DFT results

Formula	Case	Functional	Remark	Log10 of the rate constant of the reaction from the adsorbed state in s⁻¹ (250 °C)
amorphous HfO2 with 6.7 OH per 100 Å² of surface	reaction O-[C3H9Si]* + Hf(NO3)4 → O-Hf(NO3)3* + [C3H9Si]NO3 at a full inhibitor layer of (dimethylamino)trimethylsilane (bound by SiMe3(NMe2) + H* → SiC3H9* + C2H7N; 2.5 per nm²), less one molecule per cell,, 10 Pa gas pressure, 1.19 nm² cell	transition-state theory on rev-vdW-DF2//r2SCAN+rVV10	not checked against measurements; one patch of a glass that a learned potential made; with estimated vibrations	-5.2